Ba2AuIn5 (Cmcm, No. 63)
functional: r2SCAN
interband ε2 (3 eV): 13
interband ε2 (5 eV): 3.9

Hf3CuSi3 (C2/m, No. 12)
functional: r2SCAN
interband ε2 (3 eV): 15
interband ε2 (5 eV): 11

CsAg2Hg2F7 (I4/mmm, No. 139)
functional: r2SCAN
interband ε2 (3 eV): 0.53
interband ε2 (5 eV): 1.7

Sr3Cu4Ge4 (Immm, No. 71)
functional: r2SCAN
interband ε2 (3 eV): 9.0
interband ε2 (5 eV): 6.8

YNiZn11 (C2/m)
functional: r2SCAN
interband ε2 (0.5 eV): 104
interband ε2 (0.75 eV): 55
interband ε2 (1 eV): 39
interband ε2 (1.25 eV): 30
interband ε2 (1.5 eV): 22
interband ε2 (2 eV): 21

Hf4In5Ga2 (P2/m, No. 10)
functional: r2SCAN
interband ε2 (0.5 eV): 34
interband ε2 (0.75 eV): 28
interband ε2 (1 eV): 40
interband ε2 (1.25 eV): 40
interband ε2 (1.5 eV): 32
interband ε2 (2 eV): 24

TiNbMnRu (P4mm, No. 99)
functional: r2SCAN
interband ε2 (0.5 eV): 52
interband ε2 (0.75 eV): 19
interband ε2 (1 eV): 18
interband ε2 (1.25 eV): 25
interband ε2 (1.5 eV): 29
interband ε2 (2 eV): 36

FeNiPt2 (P4/mmm)
functional: r2SCAN
interband ε2 (0.5 eV): 48
interband ε2 (0.75 eV): 39
interband ε2 (1 eV): 30
interband ε2 (1.25 eV): 28
interband ε2 (1.5 eV): 29
interband ε2 (2 eV): 28

Zr5Sn3S (P63/mcm, No. 193)
functional: r2SCAN
interband ε2 (3 eV): 14
interband ε2 (5 eV): 11

ordered Ba0.5Ca0.5Au5 (Pmmm, No. 47)
functional: r2SCAN
interband ε2 (3 eV): 7.3
interband ε2 (5 eV): 5.1

Fe3Co2 (I4/mmm, No. 139)
functional: r2SCAN
interband ε2 (0.5 eV): 16
interband ε2 (0.75 eV): 13
interband ε2 (1 eV): 17
interband ε2 (1.25 eV): 21
interband ε2 (1.5 eV): 20
interband ε2 (2 eV): 16

Mg3Au2Ga2 (Cmmm, No. 65)
functional: r2SCAN
interband ε2 (3 eV): 9.3
interband ε2 (5 eV): 2.7

Mg8Ir2Pt (Immm, No. 71)
functional: r2SCAN
interband ε2 (0.5 eV): 48
interband ε2 (0.75 eV): 32
interband ε2 (1 eV): 34
interband ε2 (1.25 eV): 35
interband ε2 (1.5 eV): 25
interband ε2 (2 eV): 14

ordered ScMg0.5Zn1.5 (P-3m1, No. 164)
functional: r2SCAN
interband ε2 (0.5 eV): 46
interband ε2 (0.75 eV): 35
interband ε2 (1 eV): 25
interband ε2 (1.25 eV): 17
interband ε2 (1.5 eV): 15
interband ε2 (2 eV): 13

Au8Zn3In2 (Cmmm, No. 65)
functional: r2SCAN
interband ε2 (0.5 eV): 114
interband ε2 (0.75 eV): 57
interband ε2 (1 eV): 28
interband ε2 (1.25 eV): 16
interband ε2 (1.5 eV): 12
interband ε2 (2 eV): 11

Sc3Zr2Ag3 (Immm)
functional: r2SCAN
interband ε2 (3 eV): 11
interband ε2 (5 eV): 5.6